When cubic niobium(IV) carbide is calculated with DFT (r2SCAN), the density of states N(E) averaged over approximately EF ± 0.2 eV is 0.352 states/eV per atom and the mean Fermi speed is 8.441 10⁵ m/s.
When a (112̄0) slab of MoRu (P6̄m2) (6.9 Å film) is calculated with DFT-PBE, the density of states N(E) averaged over approximately EF ± 0.2 eV is 1.263 states/eV per atom.
When a (010) slab of NiCu₅ (C2/m) (3.6 Å film) is calculated with DFT (r2SCAN) (remark: doubtful), the density of states N(E) averaged over approximately EF ± 0.2 eV is 0.406 states/eV per atom.
We ran DFT-PBE on a (100) film of MgW (about 12 Å thick, with Li for the outermost Mg) and found that its density of states N(E) averaged over approximately EF ± 0.2 eV is 0.744 states/eV per atom.
When a (001) slab of PtCo₂Si₆ (Immm) (22.8 Å film) is calculated with DFT-PBEsol, the density of states N(E) averaged over approximately EF ± 0.2 eV is 0.337 states/eV per atom.
We ran DFT-PBE on a thin (001)-oriented layer of TiSi₂ (titanium disilicide) (about 8 Å thick, with Hf for the outermost Ti) and found that its density of states N(E) averaged over approximately EF ± 0.2 eV is 0.534 states/eV per atom.
When a (010) slab of HfWO₄ (Cmmm) (10.4 Å film) is calculated with DFT (LDA), the density of states N(E) averaged over approximately EF ± 0.2 eV is 0.662 states/eV per atom.
When FeRu3 (P63/mmc) is calculated with DFT (LDA), the density of states N(E) averaged over approximately EF ± 0.2 eV is 0.867 states/eV per atom.
When a (101̄0) slab of TaMoN₂ (P3̄m1) (5.0 Å film) is calculated with DFT-PBEsol (remark: doubtful), the density of states N(E) averaged over approximately EF ± 0.2 eV is 0.407 states/eV per atom.
We ran DFT-PBEsol on a (0001) slab of MgNi₄S₆ (R3̄) (16.0 Å film) and found that its density of states N(E) averaged over approximately EF ± 0.2 eV is 0.693 states/eV per atom.
We ran BLYP on a (010) slab of FeNiB₂ (Amm2) (5.6 Å film) and found that its density of states N(E) averaged over approximately EF ± 0.2 eV is 0.501 states/eV per atom, its spin polarisation of the electronic states near the Fermi level is -25.93 % and its largest local spin magnetic moment μ_spin is 1.785 Bohr magnetons.
When the (110) surface of inverse Heusler Mn2RuSi (F-43m) (4.0 Å film) is calculated with DFT (r2SCAN), the density of states N(E) averaged over approximately EF ± 0.2 eV is 0.510 states/eV per atom, the spin polarisation of the electronic states near the Fermi level is 19.25 % and the largest local spin magnetic moment μ_spin is 3.825 Bohr magnetons.
When a thin (001)-oriented layer of NbH (niobium monohydride) (about 8 Å thick, with Br for the outermost H) is calculated with revPBE, the density of states N(E) averaged over approximately EF ± 0.2 eV is 1.102 states/eV per atom.
When Ta₂Si (ditantalum silicide) (I4/mcm) is calculated with DFT (LDA), the density of states N(E) averaged over approximately EF ± 0.2 eV is 0.576 states/eV per atom.
When a (001) slab of MoCo₂B₄ (Immm) (12.4 Å film) is calculated with DFT-PBEsol, the density of states N(E) averaged over approximately EF ± 0.2 eV is 0.416 states/eV per atom.
We ran DFT-PBEsol on FeNiTe₂ (P3̄m1) and found that its density of states N(E) averaged over approximately EF ± 0.2 eV is 0.943 states/eV per atom and its mean Fermi speed is 3.016 10⁵ m/s.